Compound, Space group, Case, Functional, Remark, (+/0) defect level above the top of the valence band [eV], (+/0) defect level below the bottom of the conduction band [eV]
zinc-blende GeSi, F-43m, Pd on Ge's site, HSE06, less sure for a partly filled d or f shell, 0.14, 0.96